Within HSE06 (partly with r²SCAN force constants) + T-matrix and Boltzmann transport, interstitial Ta in 4H-SiC in P63mc (4H polytype, charge +3, no free-carrier scattering, 1e20 defects/cm³, 300 K, relaxation-time approximation) (remark: the same calculation in r2SCAN missed its lab check on dopants that give free carriers; the defect's scattering is probably a little low; from a small supercell, whose images affect the defect strongly) is found to have a phonon frequency at 50% cumulative lattice thermal conductivity of 2.1 THz and a mean free path below which phonons carry 50% of the heat of 910 nm.